Computed values

Task: estimate the DFT (r2SCAN) result for Mg₄AlNbO₈ (#216) (remark: doubtful).
Answer: effective mass of electrons 2.85 mₑ

Q: What does DFT (LDA) give for MgY₂HfO₆ (#148)?
A: The effective mass of electrons is 0.70 mₑ.

Task: estimate the N12 result for RbNaZnO₂ (#107).
Answer: effective mass of electrons 0.53 mₑ

Q: What does HLE16 give for Au2GeS3 (Cc)?
A: The effective mass of electrons is 0.20 mₑ.

Q: What does DFT (r2SCAN) give for AgHg₂AlS₄ (#121)?
A: The effective mass of electrons is 0.14 mₑ.

Q: What does DFT-PBEsol give for ZnSc4As4S (R3m)?
A: The effective mass of electrons is 3.28 mₑ.

Q: What does DFT (r2SCAN) give for Li₃SiF₇ (#8)?
A: The effective mass of electrons is 0.72 mₑ.

Q: What does DFT (LDA) give for CaZn2As2 (P-3m1)?
A: The effective mass of electrons is 0.19 mₑ.

Task: estimate the DFT (r2SCAN) result for CaCdBr2 (R-3m).
Answer: effective mass of electrons 0.39 mₑ

Task: estimate the r2SCAN+D3(BJ)-ATM result for NaBa2AgBr6 (R3).
Answer: effective mass of electrons 0.38 mₑ

Q: What does DFT (r2SCAN) give for Li₇O₂Cl₃ (#139)?
A: The effective mass of electrons is 0.56 mₑ.

Q: What does r2SCAN+SOC give for Mg₂SiGeP₃Bi (#1) (remark: doubtful)?
A: The effective mass of electrons is 0.30 mₑ.

Q: What does DFT-PBEsol give for Pb5SSe4 (R3m)?
A: The effective mass of electrons is 0.36 mₑ.

Q: What does DFT (r2SCAN) give for MgWO₄ (#88)?
A: The effective mass of electrons is 1.40 mₑ.

Q: What does hybrid DFT (HSE06) give for ZnIn₂Se₄ (#111)?
A: The effective mass of electrons is 0.15 mₑ.

Q: What does DFT (LDA) give for BiTeF (#186)?
A: The effective mass of electrons is 0.25 mₑ.

Task: estimate the DFT (LDA) result for RbLiZn₃O₄ (#8).
Answer: effective mass of electrons 0.27 mₑ

Q: What does r2SCAN+D3(BJ) give for Hg₄At₃Br₅ (#8)?
A: The effective mass of electrons is 0.34 mₑ.

Q: What does hybrid DFT (HSE06) give for CdGaSbTe (R3m)?
A: The effective mass of electrons is 0.04 mₑ.

Q: What does DFT (r2SCAN) give for NaSr₂SbO (#123)?
A: The effective mass of electrons is 0.18 mₑ.

Q: What does DFT (r2SCAN) give for Ca₂ZrMnO₆ (#225) (remark: not the ground state; doubtful)?
A: The effective mass of electrons is 0.71 mₑ.

Q: What does DFT (r2SCAN) give for LiGaSeS (#24)?
A: The effective mass of electrons is 0.32 mₑ.

Task: estimate the DFT (r2SCAN) result for InAl₂As₂Sb (#6).
Answer: effective mass of electrons 0.12 mₑ

Task: estimate the DFT (r2SCAN) result for AlScInN₃ (#10).
Answer: effective mass of electrons 0.22 mₑ